Computed values

## Ni3Tl2S2 [R-3m]
r2SCAN results
total magnetic moment per atom: 0.06 μB/atom

## Mg$_2$HfTa$_3$N$_6$ [C2/m]
r2SCAN results
average Bader charge of Mg: 1.73 e
average Bader charge of Hf: 2.23 e
average Bader charge of Ta: 2.04 e
average Bader charge of N: -1.97 e

## C$_{23}$H$_{40}$N$_2$O$_5$ [P1]
r2SCAN+rVV10 results
E$_f$: -0.27 eV atom⁻¹

## Ba$_2$In(OH)$_7$ [C2/c]
r2SCAN with spin–orbit coupling results
SOC-induced valence-band spin splitting: 0.00 meV
α (VB spin splitting): 0.00 eV Å
conduction-band spin splitting: 0.00 meV
conduction-band spin-splitting coefficient α: 0.00 eV Å

## Ni$_3$Cu$_2$ [R-3m]
r2SCAN results
real part ε$_1$ of the complex permittivity for 633 nm light: -14
imaginary part of the relative permittivity at 633 nm: 19

## Li$_2$CaGeBr$_6$ [C2/c]
r2SCAN+rVV10 results
computed minimum direct energy gap: 3.92 eV

## C$_{20}$H$_{20}$CoN$_6$O$_{10}$ [P-1]
r2SCAN+rVV10 results
C–C nearest-neighbor distance: 1.36 angstrom
shortest Co–N bond length: 2.06 angstrom

## PtInBi [F-43m]
r2SCAN results
Pt 5d orbital occupancy per atom: 9.1
centroid of the occupied Pt 5d PDOS (E$_F$ = 0): -3.65 eV
In 5s orbital occupancy per atom: 1.3
centroid of the occupied In 5s PDOS (E$_F$ = 0): -5.75 eV
In 5p orbital occupancy per atom: 1.8
Bi 6s orbital occupancy per atom: 1.7